First-principles data

At the PET-OMat-S (machine-learned potential) level, ZrTaNbN3 (No. 44) (uniaxial strain ε = -0.5% along [100]) shows a volume of 11 Å³/atom. At the DFT (LDA) level, ScRuGe (P-62m) (-1.2% biaxial strain in the (0001) plane) shows a density of states within about 0.2 eV of the Fermi level of 0.335 states/eV per atom and a mean in-plane stress, positive in tension of -3.000 GPa. At the PET-OMat-S (machine-learned potential) level, hexagonal diamond Si (P63/mmc) (+1% uniaxial strain along [1-100]) shows an energy relative to the unstrained cell of 1.094 meV/atom and a uniaxial stress, positive in tension of 1.678 GPa. According to PET-MAD-S 1.6 (machine-learned potential), HfC (No. 160) has a volume of 16 Å³/atom. At the PBE+D3(BJ) level, AlB5N6 (No. 38) (pressure: 3 GPa) shows a volume of 9 Å³/atom. According to DFT (LDA), SiSeI2 (No. 12) has a density of states within about 0.2 eV of the Fermi level of 0.415 states/eV per atom. According to PET-OMat-S (machine-learned potential), CuCoOS (Cm) has a shear modulus (Hill average) of 26.30 GPa, a Young's modulus (Hill average) of 72.70 GPa, a highest zone-centre vibration of the computed cell of 469.3 cm⁻¹, a Poisson's ratio (Hill average) of 0.382, a longitudinal speed of sound in a polycrystal of 5.352 km/s and a transverse speed of sound in a polycrystal of 2.337 km/s. According to DFT-PBE, Ca3ZnO4 (P-6m2) has a bulk modulus of 89 GPa.